PuBrF2 [Cmcm, No. 63] by r2SCAN => electron effective mass along the b axis 9.2 mₑ, a-axis electron effective mass 21 mₑ
Co6OF11 [P1] by r²SCAN+U => effective mass of electrons in the [1−10] direction 13 mₑ
CuYS2 [P212121, No. 19] by r2SCAN => a-axis electron effective mass 0.40 mₑ, electron effective mass along the b axis 0.86 mₑ, electron mass parallel to the c-axis 0.90 mₑ
H3O2 [C2/c, No. 15] by r²SCAN+rVV10 => electron mass parallel to the c-axis 0.50 mₑ, electron effective mass perpendicular to the bc plane 6.3 mₑ
LiCd2Se2O7H [P21/c, No. 14] by r2SCAN => me* at 7° from a 0.91 mₑ, electron effective mass along the b axis 1.4 mₑ, electron mass 7° off the ab-plane normal 2.6 mₑ
UCaRbCl6 [P-31c, No. 163] by r²SCAN+U => electron effective mass in the ab plane 8.0 mₑ
IrCoTa2Ge2 [Pm, No. 6] by r2SCAN => a-axis electron effective mass 1.1 mₑ, electron effective mass along the b axis 1.6 mₑ, electron effective mass perpendicular to the ab plane 11 mₑ
Zr2CuNaSe5 [Cmcm, No. 63] by r2SCAN => a-axis electron effective mass 0.28 mₑ, electron mass parallel to the c-axis 3.7 mₑ, electron effective mass along the b axis 13 mₑ
CoLi3O3 [P-1, No. 2] by r²SCAN+U => electron effective mass along an axis tilted 23 degrees from [101] 5.8 mₑ, electron effective mass along an axis tilted 23 degrees from [110] 18 mₑ
CdK2Te2 [Ibam, No. 72] by r²SCAN+rVV10 => electron effective mass along the b axis 0.51 mₑ, a-axis electron effective mass 0.70 mₑ, electron mass parallel to the c-axis 1.0 mₑ
Ba4HgI5 [Immm] by r²SCAN+rVV10 => electron mass parallel to the c-axis 0.93 mₑ, electron effective mass along the b axis 2.8 mₑ, a-axis electron effective mass 7.6 mₑ
Ba8Sb4H2O [I4/mmm, No. 139] by r²SCAN+rVV10 => electron effective mass in the ab plane 0.19 mₑ, electron mass parallel to the c-axis 1.8 mₑ
SrFe2P4O14 [P-1, No. 2] by r²SCAN+U => me* at 7° from a 17 mₑ
Cr2PdRbO8 [P-3, No. 147] by r2SCAN => electron effective mass in the ab plane 2.6 mₑ
VP2O7 [C2/c, No. 15] by r²SCAN+U => electron effective mass along the b axis 2.6 mₑ
C13H15ClN2O6 [P21] by r²SCAN+rVV10 => electron effective mass along the b axis 2.2 mₑ, a-axis electron effective mass 4.5 mₑ
SnSrK2Se4 [I-42m, No. 121] by r²SCAN+rVV10 => electron effective mass in the ab plane 0.40 mₑ, electron mass parallel to the c-axis 0.35 mₑ
C14H14N4O4 [P-1, No. 2] by r²SCAN+rVV10 => me* at 2° from a 1.9 mₑ, electron effective mass me* (8° off the b-axis) 23 mₑ
Mg2GeS4 [I-42m] by r2SCAN => electron effective mass in the ab plane 0.99 mₑ, electron mass parallel to the c-axis 0.67 mₑ
chalcopyrite lithium indium diselenide by r²SCAN+rVV10 => electron effective mass in the ab plane 0.25 mₑ, electron mass parallel to the c-axis 0.27 mₑ
AuBiTl2Cl6 [P1, No. 1] by r²SCAN+rVV10 => electron mass 12° off the ab-plane normal 0.35 mₑ, me* at 6° from a 0.83 mₑ, effective mass of electrons (5° from the normal to the a–c plane) 1.6 mₑ
Pb2Cu3O14N2Se2 [Cmc21, No. 36] by r²SCAN+rVV10 => electron effective mass along the b axis 1.1 mₑ, a-axis electron effective mass 3.1 mₑ
RaB2F8 [C2/m, No. 12] by r2SCAN => electron effective mass at 7° from the c axis 0.47 mₑ, electron effective mass along the b axis 0.64 mₑ, electron eff. mass (7° off the (100) normal) 0.69 mₑ
VBi2AgO6 [R3, No. 146] by r2SCAN => electron effective mass in the ab plane 1.9 mₑ, electron mass parallel to the c-axis 3.5 mₑ